First-principles data

According to rev-vdW-DF2, the band of the O-H stretch of weakly hydrogen-bonded OH bonded to Si (one mode per cell) at the reacting site after the step O-H* + O-MoOCl3* → (O)2MoOCl2* + HCl (earlier: MoOCl4 binds at O-H and loses Cl as HCl) on amorphous SiO2 surface model (OH coverage = 4.1 nm⁻²) (in-plane cell area of 1.5 nm²) (remark: such values missed their lab check in r2SCAN+rVV10; one small patch, and a learned potential made the glass; the product may have lower forms) has a harmonic vibrational wavenumber ν̃ of 3457 cm^-1.